r²SCAN predicts that GeSi2O6 [P42/mnm] has a magnetization M of 0.00 μB/atom.